trigonal InGe₁₄Si₃ (space group P31m, No. 157), middle pair by MACE-MPA-0 (machine-learned potential) (remark: doubtful: the cell, or its vacuum, may be too small for this result) -> E(pair) − E(isolated defects) -0.081 eV
orthorhombic MnFe₃Co₂Ni₁₀ (space group Pmm2, No. 25), far pair by DFT (r2SCAN) (remark: doubtful: it includes the strain energy of another functional's geometry) -> E(pair) − E(isolated defects) -0.277 eV